{"compound": "HfTiMo₂N₂", "space_group": "#74", "method": "LDA", "remark": "doubtful: it includes the strain energy of another functional's geometry", "energy of mixing from HfMoN and TiMoN in the P4/nmm structure [meV/atom]": 17.68}